With HSE06, we obtain for AgInBi [F-43m] (remark: doubtful: it includes the strain energy of another functional's geometry) an enthalpy of formation of 0.05 eV/atom.
Calculations on In3AsS2 [Immm] with HSE06 (remark: doubtful: it includes the strain energy of another functional's geometry) yield an enthalpy of formation of -0.39 eV/atom.
Calculations on monoclinic Sr2PbSnO6 [P21/c, no. 14] with HSE06 yield an enthalpy of formation of -1.98 eV/atom.
With PBEsol, we obtain for Fe3GaAl2 [P4/mmm] an enthalpy of formation of -0.28 eV/atom.
With HSE06, we obtain for monoclinic IrRh2Co4 [C2/m, no. 12] (remark: doubtful: it includes the strain energy of another functional's geometry) an enthalpy of formation of -0.12 eV/atom.
Calculations on perovskite LaYO3 with MACE-MPA-0 (machine-learned potential) yield an enthalpy of formation of -3.63 eV/atom.
Calculations on orthorhombic MnFe2Co [Pmm2, no. 25] with HSE06 (remark: doubtful: it includes the strain energy of another functional's geometry) yield an enthalpy of formation of -0.03 eV/atom.
With r2SCAN, we obtain for Hf2ZrTi7Zn10 [I4mm] an enthalpy of formation of -0.24 eV/atom.